First-principles data

r²SCAN+rVV10 predicts that the reaction P-O + H2O → P-OH + H-O of one molecule with one P-O bond in BPSG with an atomic ratio B:P:Si = 3:2:14 (modeled as Si$_{28}$B$_6$P$_4$O$_{75}$) (at one 1.56 Å bond picked as typical, with the attacked P bonded to 4 O, and the leaving O to 1 P and 1 Si at an angle of 151° to the bond, with the molecule beside it, before it reacts) (remark: the glass is a bond-switching model; other bonds change too) has a Bader charge of the attacked P of 3.79 e, a Bader charge of the leaving O of -1.60 e, a Bader charge of the molecule's O of -1.41 e and a Bader charge of the transferred H of 0.70 e.